Q: What does r2SCAN+U+rVV10 shifted to the HSE06 gap give for CaFe₂Cl₆ (#12)?
A: The n_∞ is 1.81, the electronic dielectric constant is 3.27, the index of refraction n for 589 nm light is 1.84, the long-wavelength birefringence is 0.063, the Δn at 589 nm is 0.070 and the Abbe number is 35.

Task: estimate the r2SCAN+rVV10 shifted to the HSE06 gap result for CsPaP2 (R-3m).
Answer: n_∞ 2.97, electronic dielectric constant 8.84, index of refraction n for 589 nm light 4.23, long-wavelength birefringence 0.531, Δn at 589 nm 1.294 and threshold energy for direct absorption of 1 per micrometer 2.07 eV

Task: estimate the r2SCAN+U shifted to the HSE06 gap result for SrCmVO4 (Aem2).
Answer: n_∞ 2.20, electronic dielectric constant 4.82, index of refraction n for 589 nm light 2.35, long-wavelength birefringence 0.159, Δn at 589 nm 0.332 and threshold energy for direct absorption of 1 per micrometer 2.56 eV

Q: What does r2SCAN+rVV10 shifted to the HSE06 gap give for TlCdBrCl₂ (#63)?
A: The n_∞ is 2.00, the electronic dielectric constant is 4.00, the index of refraction n for 589 nm light is 2.06, the long-wavelength birefringence is 0.045, the Δn at 589 nm is 0.049 and the Abbe number is 21.